At the r2SCAN level, GaAl4AsSb4 [Cm] shows a calculated direct gap E_g,dir of 1.351 eV.

According to r2SCAN, Bi₂LaAlO₆ [R3] has a calculated direct gap E_g,dir of 3.262 eV.